First-principles data

With r2SCAN+rVV10 with HSE06 band edges, we obtain for Co at the Zn position (CoZn) in monoclinic Cd2ZnTe3 [Cc, monoclinic] a zero-phonon line for hole capture in charge state -1 of 1.44 eV, a lattice relaxation energy for hole capture by the -1 charge state of 0.16 eV, an average vibrational quantum for hole capture by a center of charge -1 of 14 meV, a lower bound on the Huang–Rhys factor S for hole capture in charge state -1 of 11.7, a classical barrier for nonradiative hole capture in charge state -1 of 2.54 eV and a peak emission energy Eem for hole capture at charge -1 (if radiative) of 1.28 eV.